[r2SCAN+U+rVV10] cubic MgO in #225: largest eigenvalue of κ_lat (r2SCAN+U, phonon BTE, T = 300 K) = 62.62 W/mK, vdW-corrected r²SCAN+U gain in phonon thermal conductivity at 300 K with all elements monoisotopic = 15.4 %
[r2SCAN+rVV10] Mg2HgTe3 in Cc: frequency of the lowest Γ-point optical mode = 24 1/cm, top of the phonon spectrum at Γ with the LO–TO correction applied = 280 1/cm
[r2SCAN+rVV10] SrPb2O3 in Pnma: highest principal lattice thermal conductivity (LTC) at 300 K from an r2SCAN phonon BTE calculation = 6.28 W/mK
[r2SCAN+rVV10] Cu2SiS3 in Cmc21: bulk elastic modulus = 92 GPa
[r²SCAN] half-Heusler SnCoTa in #216, (1 1 0) surface, spin-restricted: valence band maximum below the vacuum level = 4.56 eV
[phonons at Γ and the response to a field (r2SCAN)] chalcopyrite AlCuS₂: low-frequency dielectric constant used as input to AMSET = 7.9, effective PO phonon energy ħω_PO = 53 meV
[r²SCAN] Y4CoGa3 in Pmm2: magnetic moment = 0.13 μ_B/atom
[the bands' velocities (r2SCAN, with PBEsol's spin-orbit correction)] tetragonal NbSiSb in #129: bare plasma frequency from the r2SCAN functional, after any correction for spin-orbit effects = 2.19 eV
[r²SCAN] hexagonal Al₃Ag₂La in #191: ρ_ph(300 K) along the best-conducting direction (r2SCAN, SOC-corrected where applicable) = 17.28 μΩ-cm
[r2SCAN+rVV10] tetragonal FeHoB in #129: enthalpy of formation = -0.34 eV per atom
[HSE] rock-salt SrTe in Fm-3m: enthalpy of formation = -1.96 eV per atom
[DD-r2SCANH] antifluorite Mg₂C: DD-r²SCANH E_g(min. direct) − E_g(fundamental) = 0.89 eV
[Boltzmann equation in r2SCAN, with Cd's mass set to 65.4] tetragonal Zn₃CdS₄ in #121, temperature: 300, mass of: Cd, mass: 65.4: κ_l,avg (300 K, BTE, r2SCAN, mass of one element modified) = 20.81 W/mK, largest principal value of the r2SCAN BTE lattice thermal conductivity tensor at 300 K with the mass of one element artificially altered = 20.99 W/mK, r2SCAN BTE phonon thermal conductivity κ_ph in the direction of poorest heat conduction at 300 K, with one element assigned a different mass = 20.47 W/mK, κ_lat anisotropy ratio (max/min) at 300 K from the r2SCAN phonon BTE with mass substitution on a single element = 1.03, isotopically pure average lattice thermal conductivity at 300 K (r2SCAN, BTE, one element's mass changed) = 21.97 W/mK, mean phonon Γ/ω at 300 K (r2SCAN BTE, atomic mass of one species altered) = 1.77 %
[r²SCAN] trigonal TiTlSbO₆ in #149: lattice thermal conductivity κ_a at 300 K from r2SCAN BTE calculations = 6.67 W/mK, r2SCAN lattice thermal conductivity κ_L in the b direction at 300 K from the phonon Boltzmann equation = 6.67 W/mK, κ_L,c(300 K) from DFT (r2SCAN) + phonon BTE = 6.08 W/mK, thermal-conductivity-weighted median phonon mean free path at 300 K from r2SCAN BTE calculations = 35.6 nm, isotopically pure average lattice thermal conductivity at 300 K (r2SCAN, BTE) = 6.49 W/mK, four-phonon contribution to the total scattering rate of heat-carrying phonons at 300 K (BTE, r2SCAN) = 5.3 %
[GGA-PBEsol] orthorhombic Fe₂Sc₃Si₃ in #63: ρ = 4.49 g cm⁻³, E_hull (compound itself excluded from the hull) = -10 meV/atom, DOS at the Fermi level = 0.47 per eV per atom
[a model fitted to full electron-phonon transport (PBEsol, on bands fitted to HSE06's)] monoclinic Ag₂SiS₃ in #9: n-type PF_max (averaged over directions, model fitted to full electron-phonon matrix elements) = 5.2 μW/(cm K²)